compound	symmetry	method	result
trigonal Mo1 Se2 Te2 W1	P3m1, no. 156	r2SCAN+rVV10	E_hull 53 meV per atom; atomization energy per atom 4.54 eV per atom; theoretical density 8.33 g/cm^3; formation energy E_f calculated with spin–orbit coupling (SOC) -0.390 eV per atom
monoclinic Ca3 Cu3 Mg1	P2₁/m, no. 11	DFT-r2SCAN	atomic volume 25.0 A^3/atom